Simulation summary

Calculations on RhBiS₂ in R3̄m, no. 166 with HISS yield a bulk modulus K of 102 GPa.

Calculations on InNiBi in F4̄3m, no. 216 with PBEsol yield a bulk modulus K of 85 GPa.